[r²SCAN] D023 ZrAl3 (001) (space group #139): γ_surf = 1.70 J/m2
[r2SCAN+rVV10] Sc4TlS2 (130) (space group #63): WF = 3.49 eV